SevenNet-l3i5 (machine-learned potential) gives tetragonal NaLaIrO₄ in I4mm, no. 107 an E_form of -1.83 eV atom⁻¹.